SevenNet-0 (machine-learned potential) predicts that trigonal Ge₂SbInO₅ (space group #156) (remark: doubtful: it includes the strain energy of another functional's geometry) has an E_form of -0.99 eV atom⁻¹.
DFT-LDA predicts that MoTiN2 (space group P-6m2) (remark: doubtful: it includes the strain energy of another functional's geometry) has an E_form of -1.34 eV atom⁻¹.